Q: What does HSE06 give for IrNi₃Si₂ (Pmc2₁)?
A: The density of states within about 0.4 eV of the Fermi energy is 0.182 states/eV per atom.

Q: What does PET-OMat-S (machine-learned potential) give for Au5Zn2Al2 (C2/m)?
A: The average volume per atom is 17.3 A^3/atom.

Q: What does PBEsol give for a (110)-oriented surface of Al₃Au₂Ba (C2/m) (thickness t = 12.5 Å)?
A: The density of states within about 0.2 eV of the Fermi energy is 0.485 states/eV per atom.

Q: What does HSE06 give for a neutral Ca_Sr center in CaCuGe₂SiSr (Fmmm) (24-site supercell)?
A: The density of states within about 0.4 eV of the Fermi energy is 0.158 states/eV per atom.

Task: estimate the vdW-DF2 result for AgKSe (P4/nmm).
Answer: bulk modulus 26 GPa

Task: estimate the r2SCAN+rVV10 result for Cu₃Ga₂Mg (P6₃/mmc) (remark: doubtful: it includes the strain energy of another functional's geometry).
Answer: heat of formation -0.12 eV per atom

Q: What does HSE06 give for antiperovskite InNSc₃ (Pm3̄m)?
A: The density of states within about 0.4 eV of the Fermi energy is 0.381 states/eV per atom.

Task: estimate the PBEsol result for a neutral Cuᵢ center in F₅Li₂MoO (Cm) (27-site supercell) (remark: doubtful: the moment doesn't fit the electron count, so bands are partly filled on this k-mesh).
Answer: net spin magnetization integrated over the cell 3.421 Bohr magnetons and maximum local spin moment 0.751 Bohr magnetons

Q: What does PBEsol give for a neutral Hf_Cu center in AuCu₂Hf₃Zn₃ (P31m) (27-atom supercell, referenced to the pure elements)?
A: The formation energy is 2.45 eV.

Q: What does HSE06 give for Ba₂O₆SnTi (Fm3̄m)?
A: The average volume per atom is 13.3 A^3/atom.

Q: What does MACE-MPA-0+D3(BJ) (machine-learned potential) give for a neutral V_Y center (site 1 of 2) in N₇Sc₄Y₃ (R3̄m) (42-atom supercell, referenced to the pure elements)?
A: The formation energy is 7.60 eV.

Task: estimate the r2SCAN+SOC result for Ta5Mo2 (R-3m).
Answer: heat of formation -0.12 eV per atom

As measured, bulk CeCu2Si2 (I4/mmm) has a band gap of 0 eV (a metal, no gap).
Task: estimate the HISS result for a (100)-oriented surface of CeCu₂Si₂ (I4/mmm) (thickness t = 4.0 Å).
Answer: calculated energy gap 0.00 eV

Q: What does r²SCAN give for a neutral V_Rh center in PtRh₂Zr₅ (Fmmm) (32-atom supercell, referenced to the pure elements)?
A: The formation energy is 2.05 eV.

Q: What does BEEF-vdW give for the (001) surface of CrB4 (Pnnm) (7.1 Å film)?
A: The E_vac − EF is 4.96 eV.

Task: estimate the r²SCAN result for Al substituting for Si in NaInSi2O6 (C2/c) (1 in 8).
Answer: ΔE_sub 2.46 eV

Q: What does r²SCAN give for a (110)-oriented surface of NbPdTi₂ (P4/mmm) (thickness t = 9.0 Å)?
A: The density of states within about 0.2 eV of the Fermi energy is 1.265 states/eV per atom.

Task: estimate the HSE06 result for a (110)-oriented surface of Cl₆CsV (F4̄3m) (thickness t = 14.2 Å).
Answer: mean distance to the closest neighbouring atom 2.409 Å, vertical distance between the film's topmost and bottommost nuclei 14.31 Å and shortest interatomic distance d_min 2.204 Å

Q: What does r²SCAN give for a Sr_Y center in O₆WY₂ (P4₂/mnm) (substituted fraction x = 1/8)?
A: The length of lattice vector a is 4.999 Å, the c is 9.990 Å, the mean distance between the dopant and its 6 nearest neighbours is 2.415 Å and the atomic volume change ΔΩ/Ω0 is 2.198 %.

Q: What does LDA give for the (110) surface of Ni2AgAl3 (P4/mmm) (10.2 Å film) (remark: doubtful: it includes the strain energy of another functional's geometry)?
A: The specific surface energy is 1.77 J m⁻².

Task: estimate the PBEsol result for a (010)-oriented surface of AlAs₃In₂ (Imm2) (thickness t = 6.3 Å).
Answer: ionization energy 5.00 eV

Q: What does r²SCAN give for a Si_As center in AsGa₂In₃P₄ (I4̄m2) (substituted fraction x = 1/5)?
A: The calculated widest gap in the density of states around EF is 0.924 eV and the calculated occupied-unoccupied gap is 0.000 eV.

Q: What does HSE06 give for a (110) film of HgTl (thickness ~11 Å, Zn replacing the outermost Hg atoms)?
A: The E_vac − EF is 3.74 eV.

Task: estimate the HSE06 result for AlIrMgZr (F4̄3m).
Answer: length of lattice vector a 6.404 Å

Q: What does HISS give for CaBi2O6 (P42/mnm)?
A: The calculated widest gap in the density of states around EF is 1.605 eV and the calculated occupied-unoccupied gap is 1.605 eV.

Q: What does HISS give for a (101) film of AgPt₄ (thickness ≈ 10 Å, indexed as {531} in the underlying cubic cell, Ni substituted for the outermost Pt)?
A: The density of states within about 0.2 eV of the Fermi energy is 0.334 states/eV per atom, the spin polarisation near the Fermi level is -13.55 % and the maximum local spin moment is 1.460 Bohr magnetons.

Q: What does PET-OMAD-S (machine-learned potential) give for a neutral V_As center (4-fold site) in As₂PdY (C2/m) (32-atom supercell, referenced to the pure elements)?
A: The formation energy is 1.43 eV.

Task: estimate the r2SCAN+SOC result for Cs2Mo3As3 (P-6m2).
Answer: density of states within about 0.4 eV of the Fermi energy 0.509 states/eV per atom

Task: estimate the PBEsol result for a neutral Ga_Cr center in CCr₂Ga (R3̄m) (28-atom supercell, referenced to the pure elements).
Answer: formation energy 1.83 eV

Task: estimate the MEAM (force field) result for TiNi4Al5 (P4/mmm) (remark: doubtful: it relaxed to a cell whose proportions differ from the given one's by over 8%).
Answer: lowest zone-center optical phonon frequency (negative if imaginary) 100.2 cm^-1

Q: What does r²SCAN give for Ga₄Mn₃ (R3̄m)?
A: The average volume per atom is 14.6 A^3/atom.

Q: What does optPBE-vdW give for the (100) surface of TiNi2Cu (Pmmn) (8.3 Å film)?
A: The calculated energy gap is 0.00 eV.